CuCoPtNi in Pmmm, -1.5% (100) biaxial strain / DFT-LDA / total magnetic moment per atom 0.60 μB/atom
VSnSe4 in P-3m1 / r2SCAN+rVV10 / total magnetic moment per atom 0.18 μB/atom